CsZnBiF6 (P312, no. 149), (10-10) in-plane biaxial strain of -1.5% / MACE-MPA-0 (machine-learned potential) / volume per atom: 22 Å³/atom
Mg2Zr2Cd (I4/mmm), on the lattice of Mg2Zr2Zn / GGA-PBEsol / softest optical mode frequency at q = 0 (negative if unstable): 108.3 cm⁻¹
CsPN2 (Fd-3m, no. 227) / GGA-PBEsol / K_0: 174 GPa
CuSn4 (Ccce, no. 68) / HSE / density of states within about 0.4 eV of the Fermi energy: 0.379 states/eV per atom / frequency of the highest optical mode at Γ in the computed cell: 153.6 cm⁻¹